Calculated properties

| compound | space group | case | method | result |
|---|---|---|---|---|
| HfMo2O5 | P21/c | - | DFT-r2SCAN | density 8.14 g/cm³; energy above competing phases 110 meV/atom; cohesive energy 6.48 eV/atom; states at Fermi level 0.15 per eV per atom |
| PdRuO2 | C2/m | no spin | DFT-r2SCAN | density 8.66 g/cm³; cohesive energy 4.73 eV/atom; states at Fermi level 0.468 per eV per atom |
| La3Co2C3 | P21/c | - | DFT-r2SCAN | energy of formation -0.24 eV per atom |
| MoCrB$_4$ | P3m1 | - | DFT-r2SCAN | shear modulus 223 GPa; Young's modulus 526 GPa |
| TcFeCo$_2$ | Cmcm | - | DFT-PBEsol | density 10.39 g/cm³; energy above competing phases 16 meV/atom; states at Fermi level 0.92 per eV per atom |
| orthorhombic magnesium germanium nitride | - | - | the RPA on the volume (on r2SCAN's orbitals) | volume by the RPA 11.73 Å³ per atom |
| BiMg$_2$Se$_3$F | Pc | - | r2SCAN+rVV10 | volume 22.1 Å³ per atom |
| V$_5$Ru$_2$Pt$_3$ | Cmmm | - | DFT-r2SCAN | largest atomic moment 1.34 μB; magnetisation 0.00 T; size of the spin polarisation at Fermi level 0.00 %; lead of parallel spins over the best other order -71 meV per magnetic atom |
| Li$_6$Ir$_2$O$_7$ | C2/m | - | DFT-r2SCAN | net moment 0.00 μB per atom |
| MnGeTe$_2$ | Pmn2$_1$ | - | r2SCAN+rVV10 | volume 28.8 Å³ per atom |
| MnNbN | P4/nmm | - | DFT-PBEsol | shear modulus 152 GPa; Young's modulus 387 GPa |
| ordered Ba$_{0.4}$Ca$_{0.6}$O | P2$_1$/m | - | DFT-r2SCAN | calculated band gap 2.97 eV |
| PtWCl$_6$ | P$\bar{1}$ | - | r2SCAN+rVV10 | density 5.40 g/cm³; energy above competing phases 57 meV/atom; cohesive energy 3.72 eV/atom |
| BaMn3S4 | R-3m | - | DFT-r2SCAN | energy of formation -1.26 eV per atom |
| Mn$_2$NF$_3$ | F$\bar{4}$3m | - | r2SCAN+U+rVV10 | density 3.40 g/cm³; energy above competing phases 576 meV/atom; states at Fermi level 0.14 per eV per atom |
| InGe$_2$ | R$\bar{3}$m | - | DFT-r2SCAN | volume 24.8 Å³ per atom |
| Zr3TaN4 | R-3m | - | DFT-r2SCAN | energy of formation -1.71 eV per atom |
| GeS$_2$ (germanium disulphide) | Cmce | spin polarization neglected | r2SCAN+rVV10 | calculated least direct gap 2.72 eV |
| NaTlRhMo$_2$O$_3$(PO$_4$)$_3$ | P1 | - | r2SCAN+U | net moment 0.09 μB per atom |
| Ti$_3$V$_2$N$_5$ | P6$_3$/mmc | - | DFT-PBEsol | shear modulus 208 GPa; Young's modulus 513 GPa |
| RuIr2O7 | P21212 | - | r2SCAN+rVV10 | net moment 0.00 μB per atom |
| Sr$_2$Ni$_2$O$_5$ | Pbam | - | r2SCAN+U | shear modulus 65 GPa; Young's modulus 165 GPa |
| Cu5Te2F | P1 | - | r2SCAN+rVV10 | net moment 0.00 μB per atom |
| Co3Ni | Pm-3m | - | DFT-r2SCAN | lead of parallel spins with both orders on one structure 191.3 meV per magnetic atom; change of the lead of parallel spins for each 1% more volume -1.35 meV per magnetic atom; excess volume of parallel spins over the opposed order -0.93 %; size of the moments with parallel spins over that in the opposed order 1.11 |